{"formula": "4H-silicon carbide", "case": "+1% biaxial strain parallel to (0001)", "experiment": "unstrained SiC (3C, F-43m): smallest direct gap 5.8 eV (X5v-X1c critical point transition, assigned with band calculation, reflectivity)", "xc": "GW (G₀W₀@PBE)", "computed lowest direct bandgap [eV]": 4.287}